Within GW (G₀W₀@PBE), hexagonal NaF$_{2}$H in No. 194 is found to have a theoretical smallest direct gap of 11.84 eV.